First-principles data

monoclinic Cr<sub>3</sub>Se<sub>2</sub>S<sub>2</sub> [C2/m] by r2SCAN+SOC -> selenium orbital moment m<sub>orb</sub> for the [0.32 0 1] spin direction 0.010 μ_B, Se orbital magnetic moment (spin quantization axis along b) 0.007 μ_B
triclinic PdV<sub>2</sub>S<sub>4</sub> (palladium vanadium sulfide) [P-1] by r2SCAN+SOC -> palladium orbital moment m<sub>orb</sub> for the [0.86 1 −0.83] spin direction -0.004 μ_B, vanadium orbital moment m<sub>orb</sub> for the [0.86 1 −0.83] spin direction -0.015 μ_B
Fe2Ni [P-3m1] by r2SCAN+SOC -> Fe orbital moment for magnetization along the c axis 0.052 μ_B, orbital moment of Fe for a-axis magnetisation 0.054 μ_B
hexagonal W<sub>2</sub>Mn<sub>3</sub>Si (tungsten manganese silicide) [P6<sub>3</sub>/mmc] by r2SCAN+SOC -> W orbital moment for magnetization along the c axis 0.016 μ_B, Mn orbital moment for magnetization along the c axis 0.027 μ_B, orbital moment of Mn for a-axis magnetisation 0.044 μ_B
orthorhombic Na<sub>5</sub>MnZr<sub>2</sub>F<sub>15</sub> (sodium manganese zirconium fluoride) [Cmcm] by r2SCAN+SOC -> Mn orbital magnetic moment (spin quantization axis along b) 0.002 μ_B, orbital moment of Mn for a-axis magnetisation 0.002 μ_B
Ba2IrO4 [P4/mmm] by r2SCAN+SOC -> Ir orbital moment for magnetization along the c axis -0.037 μ_B, O orbital moment for magnetization along the c axis 0.024 μ_B, orbital moment of Ir for a-axis magnetisation 0.236 μ_B, orbital moment of O for a-axis magnetisation 0.000 μ_B
NbFePt3 [C2/c] by r2SCAN+SOC -> Fe orbital magnetic moment (spin quantization axis along b) 0.057 μ_B, niobium orbital moment m<sub>orb</sub> for the [0.54 0 1] spin direction -0.026 μ_B, iron orbital moment m<sub>orb</sub> for the [0.54 0 1] spin direction 0.054 μ_B
tetragonal MnCsBr<sub>2</sub>Cl [P4/mmm] by r2SCAN+SOC -> Mn orbital moment for magnetization along the c axis 0.015 μ_B, orbital moment of Mn for a-axis magnetisation 0.008 μ_B
trigonal intermetallic Co<sub>2</sub>Ga<sub>2</sub>Sn [P-3m1] by r2SCAN+SOC -> cobalt orbital moment m<sub>orb</sub> for the [0.50 1 −0.47] spin direction 0.051 μ_B, cobalt orbital moment m<sub>orb</sub> for the [0.42 0.84 1] spin direction 0.045 μ_B
tetragonal VPd<sub>5</sub>P (vanadium palladium phosphide) [P4/mmm] by r2SCAN+SOC -> V orbital moment for magnetization along the c axis 0.006 μ_B, orbital moment of V for a-axis magnetisation 0.004 μ_B
Fe2Zn [Cmcm] by r2SCAN+SOC -> Zn orbital magnetic moment (spin quantization axis along b) -0.002 μ_B, Zn orbital moment for magnetization along the c axis -0.002 μ_B
tetragonal intermetallic CrPd<sub>14</sub>Bi [P4/mmm] by r2SCAN+SOC -> Cr orbital moment for magnetization along the c axis 0.024 μ_B, orbital moment of Cr for a-axis magnetisation 0.034 μ_B
MAB phase Mn2AlB2 [Cmmm] by r2SCAN+SOC -> Mn orbital magnetic moment (spin quantization axis along b) 0.008 μ_B, orbital moment of Mn for a-axis magnetisation 0.009 μ_B
trigonal Cs<sub>2</sub>NiIrO<sub>6</sub> (cesium nickel iridium oxide) [P-3m1] by r2SCAN+SOC -> Ir orbital moment for magnetization along the c axis 0.039 μ_B, O orbital moment for magnetization along the c axis 0.017 μ_B, orbital moment of Ir for a-axis magnetisation -0.024 μ_B, orbital moment of O for a-axis magnetisation 0.010 μ_B
monoclinic CrTeSe [C2/m] by r2SCAN+SOC -> tellurium orbital moment m<sub>orb</sub> for the [0.05 0 1] spin direction 0.005 μ_B, selenium orbital moment m<sub>orb</sub> for the [0.05 0 1] spin direction 0.009 μ_B, Te orbital magnetic moment (spin quantization axis along b) 0.020 μ_B, Se orbital magnetic moment (spin quantization axis along b) 0.002 μ_B
tetragonal intermetallic Mn<sub>2</sub>PtAl [I-4m2] by r2SCAN+SOC -> Al orbital magnetic moment (spin quantization axis along b) -0.002 μ_B, aluminum orbital moment m<sub>orb</sub> for the [1 0 0.29] spin direction -0.002 μ_B